1. GaF3(01-12) with one added GaF3 unit, reaction Ga* + 3 F* + 2 NH3(g) → GaF3(NH3)2(g) at the added Ga atom (originally bonded to 6 F), 2.01 nm² cell: RPBE//r2SCAN+rVV10 (remark: not checked against measurements) overall reaction energy per atom removed -0.98 eV
2. bulk LaCl3 (P63/m), etch reaction LaCl3(s) + 2 HBr(g) → LaClBr2(g) + 2 HCl(g): r2SCAN+rVV10 overall reaction energy per atom removed 3.37 eV
3. MgF2(110), reaction Mg* + 2 F* + Hdmae(g) → Mg vacancy + MgF(dmae)(g) + HF(g) (dmae = 2-dimethylaminoethoxide) at a top Mg atom (originally bonded to 5 F), 1.58 nm² cell: ωB97M-V//r2SCAN+rVV10 (remark: r2SCAN+rVV10 missed its lab check on which materials etch) overall reaction energy per atom removed 5.79 eV
4. HfOF2 in the amorphous phase, reaction Hf* + 4 F* + 2 SiH4(g) → Hf vacancy + HfH2F2(g) + 2 SiH3F(g) at a top Hf atom (originally bonded to 6 F), 1.39 nm² slab cell: ωB97M-V//r2SCAN+rVV10 (remark: r2SCAN+rVV10 missed its lab check on which materials etch; one site of one small amorphous model) overall reaction energy per atom removed 5.05 eV
5. fluorine-terminated bixbyite-type Y2O3(111) with a F surface density of 3.1 nm⁻², reaction Y* + 3 F* + pyridine(g) → Y vacancy + YF3(py)(g) (py = pyridine) at a top Y atom (originally bonded to 3 O and 3 F), 1.94 nm² slab cell: RPBE//r2SCAN+rVV10 (remark: not checked against measurements) overall reaction energy per atom removed 4.93 eV
6. beta-ZrF4 (100), reaction Zr* + 4 F* + 2 Htfac(g) → Zr vacancy + ZrF2(tfac)2(g) + 2 HF(g) (tfac = trifluoroacetylacetonate) at a top Zr atom (originally bonded to 6 F), 1.54 nm² slab cell: rev-vdW-DF2//r2SCAN+rVV10 (remark: r2SCAN+rVV10 missed its lab check on which materials etch) overall reaction energy per atom removed 2.36 eV
7. SnF4(001), reaction Sn* + 4 F* + NMe3(g) → Sn vacancy + SnF4(NMe3)(g) at a top Sn atom (originally bonded to 6 F), 1.65 nm² cell: HSE06-D3(BJ)//r2SCAN+rVV10 (remark: not checked against measurements) overall reaction energy per atom removed 2.59 eV
8. solid FeF3 (R-3c), etch reaction FeF3(s) + 3 HCl(g) → FeCl3(g) + 3 HF(g): HSE06-D3(BJ)//r2SCAN+rVV10 (remark: only r2SCAN+rVV10 has a lab check's verdict) overall reaction energy per atom removed 1.53 eV
9. HfO2(-111) (monoclinic, fluorinated surface, 18.3 F/nm²), reaction Hf* + 4 F* + 3 Hacac(g) → Hf vacancy + HfF(acac)3(g) + 3 HF(g) at a top Hf atom (originally bonded to 6 F; already out on the surface, 6.3 Å from its lattice site), with surface reconstruction, 1.31 nm² surface cell: rev-vdW-DF2//r2SCAN+rVV10 (remark: r2SCAN+rVV10 missed its lab check on which materials etch; the surface has many rebuilt forms, and lower ones may exist; the surface is metastable, as it has a lower form) overall reaction energy per atom removed 2.03 eV
10. beta-ZrF4 (-111), reaction Zr* + 4 F* + 2 HI(g) → Zr vacancy + ZrF2I2(g) + 2 HF(g) at a top Zr atom (originally bonded to 6 F), 1.80 nm² slab cell: rev-vdW-DF2//r2SCAN+rVV10 (remark: r2SCAN+rVV10 missed its lab check on which materials etch) overall reaction energy per atom removed 2.74 eV
11. α-AlF3(01-12), six-coordinated site, reaction Al* + 3 F* + PMe3(g) → Al vacancy + AlF3(PMe3)(g) at a top Al atom (originally bonded to 6 F), 1.92 nm² slab cell: RPBE//r2SCAN+rVV10 (remark: not checked against measurements) overall reaction energy per atom removed 2.01 eV
12. fluorine-terminated bixbyite-type In2O3(111) with a F surface density of 3.4 nm⁻², reaction In* + 3 F* + 3 iPrOH(g) → In vacancy + In(OiPr)3(g) + 3 HF(g) at a top In atom (originally bonded to 3 O and 3 F), 1.78 nm² slab cell: RPBE//r2SCAN+rVV10 (remark: r2SCAN+rVV10 missed its lab check on which materials etch) overall reaction energy per atom removed 5.06 eV